First-principles data

* bare W(110), reaction [C4H9S]* + TaCl5 → Cl* + [C4H9S]TaCl4 at a full inhibitor layer of butanethiol (bound by BuSH → C4H9S* + ½ H2; 6.1 per nm²), less one molecule per cell,, 1.48 nm² cell: r2SCAN+rVV10 (remark: other bonds change too; the reference layer relaxed to a lower form) Bader net atomic charge of the reacting W at the saddle point 0.13 e, Bader net atomic charge of the reacting S at the saddle point -0.71 e, Bader net atomic charge of the reacting Ta at the saddle point 1.71 e, Bader net atomic charge of the reacting Cl at the saddle point -0.64 e